DFT results

According to r²SCAN, PdSc₃O₆ in R3̄, no. 148 has a VB1–VB2 splitting in the spin channel of the VBM of 0.00 eV.
At the r²SCAN level, BiCdNpO₆ in P3̄1c, no. 163 shows a Bi 6s PDOS per atom integrated over occupied states of 1.8, a Bi 6s-band center vs. VBM (occupied states) of -8.29 eV, a Bi 6p PDOS per atom integrated over occupied states of 1.1, a Bi 6p-band center vs. VBM (occupied states) of -4.09 eV, a Cd 4d PDOS per atom integrated over occupied states of 9.9 and a Cd 4d-band center vs. VBM (occupied states) of -7.07 eV.
At the r2SCAN+rVV10 level, NiPSe₄ in C2/m, no. 12 shows a perceptual lightness L* of 69, a CIE a* of 1, a b* of -1 and a CIELAB chroma of 1.
According to r2SCAN+rVV10, Li₃Pb₂NpSe₆ in C2/m, no. 12 has a Pb 6s PDOS per atom integrated over occupied states of 1.9, a lead 6s band centre (filled states only, Fermi level at zero) of -6.93 eV, a Pb 6p PDOS per atom integrated over occupied states of 1.6, a Np 6d PDOS per atom integrated over occupied states of 2.3, a Np 5f PDOS per atom integrated over occupied states of 3.9 and a neptunium 5f band centre (filled states only, Fermi level at zero) of -0.95 eV.
According to r2SCAN+rVV10 shifted to the HSE06 gap, β-silver iodate has an energy at which direct absorption first reaches 1 per micrometre of 3.97 eV, a theoretical offset of the absorption onset above the band gap of 0.14 eV, an energy at which direct absorption first reaches 10 per micrometre of 4.44 eV, an α_direct at λ = 589 nm of 0.00 per μm and an ideal solar cell efficiency for a 0.5 μm thick absorber with direct absorption only of 0.0 %.
According to r2SCAN+rVV10, CuCdAlTe3 in Cm has an energy above the convex hull of 16 meV per atom, a cohesion energy of 3.21 eV/atom, a ρ_calc of 5.52 g cm⁻³ and an energy of formation including the spin-orbit interaction of -0.412 eV/atom.
According to r²SCAN, La2Pd2GeP in P-6m2 has a worst-axis resistivity scaling figure of merit ρ0 × λ of 66.9 ×10⁻¹⁶ Ω m².
According to r2SCAN+rVV10, ordered Cs₀.₂₅Rb₀.₂₅K₀.₅I in P2/m, no. 10 has an I 5p PDOS per atom integrated over occupied states of 5.7 and an I 5p-band center vs. VBM (occupied states) of -0.50 eV.
According to HSE, Tl₄Cd₃F₁₀ in I4/mmm, no. 139 has a theoretical direct gap Eg^dir of 5.01 eV, a theoretical Eg (with SOC) of 4.84 eV and a theoretical minimum direct band gap with spin-orbit coupling of 4.84 eV.
At the r²SCAN level, Y4Ni2GaGe4 in C2/m shows a bulk modulus B of 96 GPa.
According to r2SCAN+U, RbMoO(PO4)Cl in P4/nmm has a VB1–VB2 splitting in the spin channel of the VBM of 0.09 eV.
At the r2SCAN+rVV10 level, Tl2ThCl6 in P21/c shows a main component Vzz of the EFG tensor at Tl of -2.65 ×10²¹ V/m², an asymmetry parameter of the electric field gradient at Tl of 0.54, a main component Vzz of the EFG tensor at Th of 3.31 ×10²¹ V/m², an asymmetry parameter of the electric field gradient at Th of 0.96, a size of the Th NMR quadrupolar coupling CQ of 249 MHz and a highest Th NQR frequency of 66.2 MHz.
According to r²SCAN, BaYAg2 in P4/mmm has a C_abs/V of a small sphere in water (400–700 nm) of 23 μm²/μm³ and a C_abs/V of a small sphere in water (700–1350 nm) of 14 μm²/μm³.
According to r²SCAN, Ni₂Zn₃ in R3̄m, no. 166 has a wavelength of the reflectance dip of 440 nm and a reflectance at the dip minimum of 40 %.
At the r2SCAN shifted to the HSE06 gap level, CaCdO₂ in P4/mmm, no. 123 shows an index of refraction at 589 nm for light polarized perpendicular to the c-axis of 2.13 and a RI at 589 nm (along c) of 2.14.
At the r²SCAN level, Mg₂AgAu₄Sn in R3̄m, no. 166 shows an ωp of 7.02 eV, an rms electron group velocity at EF of 11.4 ×10⁵ m/s, a λ × ρ0 of 11.8 ×10⁻¹⁶ Ω m², a smallest principal plasma frequency of 6.78 eV, a Drude plasma energy (maximum over directions) of 7.14 eV and a product of bulk resistivity and mean free path (ρ0λ) along the optimal axis of 11.4 ×10⁻¹⁶ Ω m².